The (0 1 0) face of titanium vanadium oxide TiVO4 [Imm2] (9.4 Å slab) was studied in DFT-PBEsol, where its net magnetic moment μ equals 0.15 Bohr magnetons per atom. As replacing Ge (As_{Ge}) in La2Co2GeSi [P4mm] (on 1 of 4 sublattice sites) was studied in SOGGA, where its net spin magnetization integrated over the cell equals 3.226 Bohr magnetons and its maximum local spin moment equals 0.511 Bohr magnetons.